Computed values

compound, symmetry, system, method, remark, result
Si(100)-(2×1):H with one H on each dimer atom, -, "etch step (*Si)2(*SiH)SiH + HF(g) + H2O(g) → (*Si)2SiHF + *SiH2 + H2O(g) (HF breaking the Si-Si dimer bond, with H2O as the proton's relay), in-plane supercell area: 1.18 nm2", transition-state theory on HSE06-D3(BJ)//r²SCAN+rVV10, r2SCAN+rVV10 missed its lab check on barriers, "log10 of the unimolecular rate constant in s⁻¹ at 25 °C, adsorbed state to transition state -9.9; log10 of the unimolecular rate constant in s⁻¹ at 250 °C, adsorbed state to transition state -1.1; log10 of the unimolecular rate constant in s⁻¹ at 600 °C, adsorbed state to transition state 3.5"
a free-standing (111) film of 2 cation layers cut from brookite (Pbca) TiO2, -, "indexed on a 9.2 × 5.4 × 5.1 Å cell, bare", r²SCAN+rVV10, the same calculation in HSE06 missed its lab check; the k-mesh can miss a band edge, ionisation energy from the bulk band edge (face with the higher vacuum level) 7.42 eV; ionization energy from the bulk VBM at the surface with the lower vacuum level 7.30 eV
gaseous GeClI, -, name: chloroiodogermylene, ωB97M-V//ωB97X-D3(BJ), -, "cation relaxation energy (E_relaxed − E_neutral geometry) -0.18 eV; E(anion, optimized) − E(anion, neutral geometry) -0.27 eV"
Cl at the Rh/TiN coincidence phase boundary with (111) planes facing each other and Ti-terminated TiN, -, "solute occupying an Rh site 1.0 Å from the interface plane, one per 1.00 nm², surface cells matched 16:13, rotated by 13.9°, TiN strained -0.4% and -0.4%", r2SCAN meta-GGA, "not checked against measurements; an idealized interface, with no sites tried inside the TiN", E_seg vs. substitutional solute in bulk Rh (E_seg < 0: segregation favored) -0.61 eV
intermediate in the aqueous cleavage of the Si-H bond of Si(OSiH3)2(SiH3)-H (a cluster model of silicon's native oxide) by F⁻, -, "3 further explicit waters, etchant at 1 mol/L, associative path; at this point: adduct", ωB97M-V/SMD//B3LYP-D4, -, Wiberg bond order (WBO) of the silicon–hydrogen bond to the leaving group 0.85; IAO partial charge of the central Si 1.25 e; IAO atomic charge on the departing H atom -0.21 e; Wiberg bond index (WBI) for the new Si-F bond 0.39
gaseous MnOBr⁻, -, "sextet, anion of: bromooxomanganese", ωB97X-D3(BJ), -, Mn–O distance 1.694 Å; Mn–Br distance 2.465 Å; Br–Mn–O interatomic angle 180 °
CH3C(CH)(CH3)N(ads) on hex. MoSi2(10-11) (Si-term.), -, -, rev-vdW-DF2, -, nearest-neighbour C_ads–Si_surf distance 1.91 Å; nearest-neighbour N_ads–Si_surf distance 1.79 Å; nearest-neighbour N_ads–Mo_surf distance 2.30 Å; longest carbon-carbon bond length in the adsorbate 1.54 Å; C-N bond length of the adsorbed species 1.49 Å
zircon-type hafnium orthosilicate, -, "H interstitial complexed with a H interstitial (H_i–H_i), defect charge of 0", r2SCAN meta-GGA, -, average Bader charge of 2 O atoms 2.1 Å from the defect center -1.49 e; average Bader charge of 2 O atoms 2.2 Å from the defect center -1.48 e; net Bader charge of one hafnium atom located 2.2 Å from the centre of the defect 2.73 e; average Bader charge of 2 O atoms 2.4 Å from the defect center -1.48 e; net Bader charge of one silicon atom located 2.5 Å from the centre of the defect 3.18 e; average Bader charge of 2 Hf atoms 2.8 Å from the defect center 2.73 e
pair of neutral Al and Si atoms in vacuum, -, "lowest-lying state found, classical elastic scattering, repulsive part of the interaction, vs. relative kinetic energy", scalar-relativistic r²SCAN, not checked against measurements, momentum-transfer cross section at 100 eV 2.65 Å²; momentum-transfer cross section at 300 eV 1.42 Å²; momentum-transfer cross section at 1000 eV 0.644 Å²; momentum-transfer cross section at 3000 eV 0.253 Å²
monoclinic ZrO2, P21/c, "Pb on Zr's site, with the pure elements as reservoirs", rev-vdW-DF2 with HSE06 band edges, not checked against measurements, energy of defect formation with the Fermi level at the gap centre 8.50 eV; equilibrium charge state for a mid-gap Fermi level 0.00 e
"reaction Si(CH3)3-OSi(OH)3 + OH⁻ (aqueous Si–O cleavage, cluster model for silylated oxides or low-k films)", -, "associative attack at 1 molar etchant, with 3 more water molecules included explicitly", B3LYP-D4/C-PCM, this method missed its lab check, Gibbs free energy at 25 °C of the upper point relative to the lower point (points taken from the ωB97M-V barrier) 98.2 kJ/mol
reaction Ni(dmap)2(g) + 1/2 Si2H6(g) → NiSi(s) + 2 CH3N(CH3)CH2C(CH3)O(g) + 5/2 H2(g), -, dmap: 1-dimethylamino-2-propoxide, ωB97M-V with measured sublimation enthalpies and rev-vdW-DF2's formation energy of the solid, this method missed its lab check, reaction enthalpy at 298 K -0.60 eV
the aqueous cleavage of the Ge-O bond of Ge(OH)2F-OSiH3 (a cluster model of SiGe's oxide) by HCl, -, "3 further explicit waters, etchant at 1 mol/L, its parts already together, associative path", ωB97M-V/SMD//B3LYP-D4, this method missed its lab check, Gibbs free energy barrier at 25 °C (largest rise from the reactants or any preceding minimum) 26.5 kJ/mol; log10 of the reaction rate per bond in 1/s from the Eyring equation at 25 °C with the preassociated etchant complex at 1 M 8.2
amorphous SiO2 with 4.1 OH per nm², -, "bis(cyclopentadienyl)ruthenium adsorbed on a full inhibitor layer of bis(dimethylamino)dimethylsilane (bound by SiMe2(NMe2)2 + H* → SiC4H12N* + C2H7N; 2.1 per nm²), less one molecule per cell,, 1.45 nm² cell", optB88-vdW//r²SCAN+rVV10, not checked against measurements; one patch of a glass that a learned potential made; the reference layer relaxed to a lower form; the slab has a lower form, "adsorption energy of the intact molecule, negative when bound -0.96 eV"
"monolayer MoS2, with one top S in 16 missing", -, "etch step HCl(g) → Cl (on 1 Mo) + H (on 2 Mo) (HCl splitting its H-Cl bond, starting over Mo and S), in-plane supercell area: 1.40 nm2", RPBE//r²SCAN+rVV10, not checked against measurements, adsorption energy before reaction (negative if bound) 0.11 eV; ΔE from the separated reactants to the product 0.77 eV
"aqueous cleavage of the Ga-O bond of Ga(OH)2(H2O)-OZn(OH)(H2O)2 (a cluster model of an oxide of In, Ga, Zn or Sn, such as IGZO or ITO) by acid hydrolysis with H3O⁺", -, "with 3 extra water molecules treated explicitly, 1 mol L⁻¹ etchant, via hydrolysis", ωB97M-V/C-PCM//B3LYP-D4, "this method missed its lab check; includes the metal's uptake of water; the metal may hold too few waters; forms with a further bridge, which can be much lower, were left out", "reactant-complex free energy at 25 °C, referenced to the free reactants -62.9 kJ/mol; Gibbs free energy of activation for Ga–O bond cleavage at 25 °C relative to the separated reactants 13.2 kJ/mol; Gibbs energy ΔG of the post-reactive complex relative to the reactants at infinite separation (25 °C) -32.5 kJ/mol"
"polar orthorhombic (Pca21) HfO2 with Y on 6.25% of the cation sites, compensating vacancies on 1.56% of the O sites and uncompensated vacancies on 1.56% of the O sites", -, "stress-free, one quasi-random Hf30Y2O62 cell", HSE06 hybrid DFT, not checked against measurements, "mean strain-clamped static permittivity, electronic plus ionic 21.0; average ion-clamped dielectric constant ε∞ 4.50; εa at fixed strain (static, long axis) 18.4; static relative permittivity εr along the b axis at constant strain 22.3; static k value along the polar c axis at fixed strain 22.3"
pair of neutral Nb and Pt atoms in vacuum, -, "lowest state identified, atoms colliding head-on, vs. initial relative kinetic energy", scalar-relativistic PBE0, not checked against measurements, apsis of the collision at 300 eV 0.956 Å; apsis of the collision at 1000 eV 0.724 Å; apsis of the collision at 3000 eV 0.530 Å
bare Cu(111), -, "surface Cu atom (bonded to 9 Cu, and to N of the adsorbate; 0.1 Å above the adsorbate-free surface's top heavy atom; one of 3 alike) beside intact adsorbed NH, coverage 1.14 per nm²", RPBE ΔSCF on r²SCAN+rVV10 geometries, -, binding energy Eb of the copper 2p3/2 level with respect to the Fermi energy after calibration to one experimental line 932.58 eV; EB(Cu 2p3/2) − EB(substrate Cu 2p3/2) -0.23 eV
the reaction Ir(CH2CHCHCH2)Cp(g) + 47/4 O2(g) → Ir(s) + 9 CO2(g) + 11/2 H2O(g), -, -, ωB97M(2) with measured sublimation enthalpies, the same calculation in ωB97M-V missed its lab check, reaction enthalpy at 298 K -51.62 eV
Rh(111) (clean surface), -, "Cl atom (bonded to 3 Rh of the surface) of the adsorbed product of the step MoCl5 → MoCl4* + Cl*, surface concentration Γ = 1.01 nm⁻²", PBEsol ΔSCF on r²SCAN+rVV10 geometries, "its lab check passed, but had no case like this; the product may have lower forms", binding energy Eb of the chlorine 2p3/2 level with respect to the Fermi energy after calibration to one experimental line 198.65 eV
reaction 1/2 [Cu(iPr-amd)]2(g) + 7/2 [Al(CH3)2Cl]2(g) + 7/2 H2(g) → CuAl2(s) + Al(iPr-amd)(CH3)2(g) + 4 Al(CH3)3(g) + 7 HCl(g), -, "iPr-amd: N,N'-diisopropylacetamidinate", r²SCAN+rVV10//rev-vdW-DF2, "this method missed its lab check, putting depositions too far uphill", ZPE-uncorrected reaction energy (electronic energies only) 10.93 eV; Gibbs free energy of reaction at 200 °C and 1 bar partial pressure of each gas 7.01 eV; Gibbs free energy of reaction at 300 °C and 1 bar partial pressure of each gas 6.24 eV; Gibbs free energy of reaction at 400 °C and 1 bar partial pressure of each gas 5.49 eV
a-InGaZnO4 model prepared by cooling at 270 K/ps, -, "O atom (bonded to 2 In and 1 Ga; 3.53 Å from the defect) at interstitial H (charge +1; as a hydroxyl; nearest metals Ga at 2.3 Å, In at 2.5 Å, Ga at 2.5 Å, Zn at 2.6 Å and Ga at 2.7 Å)", r2SCAN meta-GGA, "not checked against measurements; a learned potential made the glass; without the cell's charged background, about 0.2 eV higher per unit of positive charge; with the core hole its sign may differ", initial-state contribution to the O 1s binding energy shift from the average over O atoms in the defect-free film -0.48 eV; defect-induced initial-state shift in the O 1s binding energy of the same atom 0.20 eV
dissociative electron attachment to gas-phase NbCl5(OH2) producing NbCl5⁻ and H2O, -, -, B2GP-PLYP-D3(BJ)//ωB97X-D3(BJ), not checked against measurements, reaction threshold energy from thermochemistry at 0 K -2.44 eV
dissociation step *CH2C(C)CH → *CH2CC + *CH on O/Ru(0001) with 3.9 O atoms per nm² already on the surface, -, periodic surface cell of 1.02 square nanometres, RPBE//rev-vdW-DF2, not checked against measurements, energy of reaction with all species adsorbed separately -0.24 eV
surface-bound SiCl2I on silicon-terminated CoSi2(111), -, -, rev-vdW-DF2, -, nearest-neighbour Si_ads–Co_surf distance 2.28 Å; Cl-Si bond length of the adsorbed species 2.10 Å; Si-I bond length of the adsorbed species 2.53 Å
Mo(110) (clean surface), -, "O atom (in C4O4W; bonded to C and W) of the adsorbed product of the step W(CO)5* → W(CO)4* + CO* (earlier: W(CO)6 dissociates at its bond to CO), surface concentration Γ = 0.89 nm⁻²", PBEsol ΔSCF on r²SCAN+rVV10 geometries, "its lab check passed, but had no case like this; the product may have lower forms", binding energy Eb of the oxygen 1s level with respect to the Fermi energy after calibration to one experimental line 531.22 eV
CH2CCHCCH2(ads) → CH2CCHCCH(ads) + H(ads) on Si-terminated PtSi(011) (axes b < a < c), -, -, r²SCAN+rVV10//rev-vdW-DF2, the same calculation in rev-vdW-DF2 missed its lab check, activation energy (Ea) relative to the adsorbed reactant state 1.24 eV
"clean Si(001)-2x1, Ge top layer", -, "reaction SiH2Cl2(g) → SiH2Cl* + Cl* (dissociative adsorption; the two halves go to facing atoms of two dimer rows) at whichever two nearby dimer atoms give the lowest path (bare Ge and bare Ge), 2.36 nm² simulation cell", r²SCAN+rVV10, not checked against measurements, "adsorption energy before reaction (negative if bound) -0.47 eV; ΔE_rxn from the separated reactants to the product -1.15 eV; reaction energy relative to the separated reactants, product at the best site found -1.57 eV"
the gas-phase reaction Hf(CH3O)3Cp + Si(OH)2(OSiH3)2 → Hf(OSi(OH)(OSiH3)2)(CH3O)2Cp + CH3OH, -, second reactant: a molecular model of a geminal silanol; surface modeled: silica, ωB97X-D3(BJ), -, length of the reacting Hf–O bond in the first reactant 1.94 Å; Mayer bond order of the reacting Hf-O bond in the first reactant 1.02; Hirshfeld partial charge on the Hf atom of the first reactant 0.73 e; length of the reacting H–O bond in the second reactant 0.96 Å; Mayer bond order of the second reactant's reacting hydrogen–oxygen bond 0.93
pair of neutral N and Ge atoms in vacuum, -, "lowest-energy state found, classical scattering from the repulsive branch, N incident on Ge at rest, as a function of laboratory energy", scalar-relativistic r²SCAN, not checked against measurements, nuclear stopping cross section at 119 eV 74.6 eV Å²; nuclear stopping cross section at 358 eV 125 eV Å²; nuclear stopping cross section at 1193 eV 196 eV Å²; nuclear stopping cross section at 3579 eV 258 eV Å²
gaseous Cu(NMe2)2, -, name: bis(dimethylamido)copper, PBE0-D3(BJ)//ωB97X-D3(BJ), not checked against measurements, vertical electron detachment energy of the anion 1.91 eV